Task: estimate the r2SCAN meta-GGA result for CoGe (space group #62).
Answer: max. atomic moment 1.02 μB, magnetisation μ0M 0.00 T and magnetic energy difference ΔE = E_other − EFM (lowest-energy other order) -55 meV per magnetic atom

Q: What does r2SCAN meta-GGA give for LiCa2LaSeS3 (space group #62)?
A: The volume per atom is 24 Å³/atom.

Task: estimate the r2SCAN meta-GGA result for Hf2OsTl (space group #123).
Answer: ρ 15.62 g cm⁻³, energy of cohesion 6.02 eV atom⁻¹ and N(EF) 0.722 per eV per atom

Task: estimate the r2SCAN meta-GGA result for Tl2Ir2O7 (space group Fd-3m).
Answer: formation energy -0.9 eV atom⁻¹

Task: estimate the r²SCAN+rVV10 result for the (100) surface of LiAl2SbTe2 (space group #119).
Answer: E_vac − E_VBM (semilocal DFT) 5.36 eV and depth of the conduction band minimum below the vacuum level in semilocal DFT 3.74 eV

Q: What does r²SCAN+rVV10 give for the (101) surface of CuZn2InTe2Se2 (space group #5)?
A: The surface energy is 0.5 J/m2.

Task: estimate the HSE06 hybrid DFT result for BaSrSF2 (space group #107).
Answer: calculated band gap 4.4 eV

Task: estimate the r²SCAN+rVV10 result for the (010) surface of NdSI (space group Pca21) (remark: 4f levels left out).
Answer: valence band maximum below the vacuum level 6.5 eV